Calculated properties

We ran binary-encounter-Bethe (BEB) theory on Hartree-Fock orbitals with an ωB97M-V threshold on gaseous FeH2 (name: iron dihydride) (remark: not checked against measurements; Hartree-Fock's electronic state may differ from DFT's) and found that its total ionization cross section at an incident electron energy of 100 eV is 4.28 Å², its total ionization cross section at an incident electron energy of 200 eV is 3.49 Å², its total ionization cross section at an incident electron energy of 500 eV is 2.19 Å² and its total ionization cross section at an incident electron energy of 1000 eV is 1.39 Å². When gaseous iPrOH (name: isopropanol) is calculated with binary-encounter-Bethe (BEB) theory on Hartree-Fock orbitals with an ωB97M-V threshold (remark: not checked against measurements), the total ionization cross section at an incident electron energy of 100 eV is 9.57 Å², the total ionization cross section at an incident electron energy of 200 eV is 7.81 Å², the total ionization cross section at an incident electron energy of 500 eV is 4.67 Å² and the total ionization cross section at an incident electron energy of 1000 eV is 2.85 Å². We ran binary-encounter-Bethe (BEB) theory on Hartree-Fock orbitals with an ωB97M-V threshold on gaseous AsH2(OEt) (name: ethoxyarsine) (remark: not checked against measurements) and found that its total ionization cross section at an incident electron energy of 100 eV is 10.7 Å², its total ionization cross section at an incident electron energy of 200 eV is 8.50 Å², its total ionization cross section at an incident electron energy of 500 eV is 4.98 Å² and its total ionization cross section at an incident electron energy of 1000 eV is 3.01 Å². We ran binary-encounter-Bethe (BEB) theory on Hartree-Fock orbitals with an ωB97M-V threshold on gaseous RhF3 (name: rhodium trifluoride) (remark: not checked against measurements; Hartree-Fock's electronic state may differ from DFT's) and found that its total ionization cross section at an incident electron energy of 100 eV is 6.76 Å², its total ionization cross section at an incident electron energy of 200 eV is 6.34 Å², its total ionization cross section at an incident electron energy of 500 eV is 4.27 Å² and its total ionization cross section at an incident electron energy of 1000 eV is 2.74 Å². We ran binary-encounter-Bethe (BEB) theory on Hartree-Fock orbitals with an ωB97M-V threshold on gaseous NbF5(AsH3) (name: (arsine)pentafluoroniobium) (remark: not checked against measurements; Hartree-Fock's electronic state may differ from DFT's) and found that its total ionization cross section at an incident electron energy of 100 eV is 11.8 Å², its total ionization cross section at an incident electron energy of 200 eV is 10.5 Å², its total ionization cross section at an incident electron energy of 500 eV is 6.81 Å² and its total ionization cross section at an incident electron energy of 1000 eV is 4.30 Å². We ran binary-encounter-Bethe (BEB) theory on Hartree-Fock orbitals with an ωB97M-V threshold on gaseous Y(OH)3 (name: trihydroxoyttrium) (remark: not checked against measurements; Hartree-Fock's electronic state may differ from DFT's) and found that its total ionization cross section at an incident electron energy of 100 eV is 9.81 Å², its total ionization cross section at an incident electron energy of 200 eV is 8.32 Å², its total ionization cross section at an incident electron energy of 500 eV is 5.14 Å² and its total ionization cross section at an incident electron energy of 1000 eV is 3.18 Å². When gaseous BMe2Cl (name: chlorodimethylborane) is calculated with binary-encounter-Bethe (BEB) theory on Hartree-Fock orbitals with an ωB97M-V threshold (remark: not checked against measurements), the total ionization cross section at an incident electron energy of 100 eV is 10.3 Å², the total ionization cross section at an incident electron energy of 200 eV is 8.08 Å², the total ionization cross section at an incident electron energy of 500 eV is 4.68 Å² and the total ionization cross section at an incident electron energy of 1000 eV is 2.82 Å². We ran binary-encounter-Bethe (BEB) theory on Hartree-Fock orbitals with an ωB97M-V threshold on gaseous PtO(OH) (name: hydroxooxoplatinum) (remark: not checked against measurements; its ionization threshold is unsure; Hartree-Fock's electronic state may differ from DFT's) and found that its total ionization cross section at an incident electron energy of 100 eV is 8.09 Å², its total ionization cross section at an incident electron energy of 200 eV is 6.96 Å², its total ionization cross section at an incident electron energy of 500 eV is 4.38 Å² and its total ionization cross section at an incident electron energy of 1000 eV is 2.73 Å². We ran binary-encounter-Bethe (BEB) theory on Hartree-Fock orbitals with an ωB97M-V threshold on gaseous SiH2FCl (name: chlorofluorosilane) (remark: not checked against measurements) and found that its total ionization cross section at an incident electron energy of 100 eV is 6.98 Å², its total ionization cross section at an incident electron energy of 200 eV is 5.64 Å², its total ionization cross section at an incident electron energy of 500 eV is 3.37 Å² and its total ionization cross section at an incident electron energy of 1000 eV is 2.05 Å². We ran binary-encounter-Bethe (BEB) theory on Hartree-Fock orbitals with an ωB97M-V threshold on gaseous AlCl2(OiPr) (name: dichloro(isopropoxo)aluminium) (remark: not checked against measurements) and found that its total ionization cross section at an incident electron energy of 100 eV is 16.9 Å², its total ionization cross section at an incident electron energy of 200 eV is 13.4 Å², its total ionization cross section at an incident electron energy of 500 eV is 7.87 Å² and its total ionization cross section at an incident electron energy of 1000 eV is 4.76 Å². We ran binary-encounter-Bethe (BEB) theory on Hartree-Fock orbitals with an ωB97M-V threshold on gaseous Ge(OH)4 (name: tetrahydroxygermane) (remark: not checked against measurements) and found that its total ionization cross section at an incident electron energy of 100 eV is 9.45 Å², its total ionization cross section at an incident electron energy of 200 eV is 8.14 Å², its total ionization cross section at an incident electron energy of 500 eV is 5.09 Å² and its total ionization cross section at an incident electron energy of 1000 eV is 3.16 Å². We ran binary-encounter-Bethe (BEB) theory on Hartree-Fock orbitals with an ωB97M-V threshold on gaseous AsOBr3 (name: tribromooxoarsenic) (remark: not checked against measurements) and found that its total ionization cross section at an incident electron energy of 100 eV is 14.5 Å², its total ionization cross section at an incident electron energy of 200 eV is 11.2 Å², its total ionization cross section at an incident electron energy of 500 eV is 6.44 Å² and its total ionization cross section at an incident electron energy of 1000 eV is 3.86 Å².